Calculated properties

vdW-DF2 gives Mg3Sc4Al intermetallic (space group P4/mmm) a density of electronic states g(E) within roughly 0.2 eV on either side of the Fermi level of 1.038 states/eV per atom.
vdW-DF-C09 gives the (010) surface of Ti6MoCo5 (space group Cmmm) (12.5 Å film) a density of electronic states g(E) within roughly 0.2 eV on either side of the Fermi level of 0.769 states/eV per atom.
DFT-HSE06 predicts that the (10-10) surface of Y3Ag2Al (space group P-3m1) (17.5 Å film) has a density of electronic states g(E) within roughly 0.2 eV on either side of the Fermi level of 0.557 states/eV per atom.
DFT-r2SCAN predicts that a (101)-oriented surface of W4Rh5Zn intermetallic (space group P4/mmm) (thickness t = 5.4 Å) has a density of electronic states g(E) within roughly 0.2 eV on either side of the Fermi level of 0.887 states/eV per atom.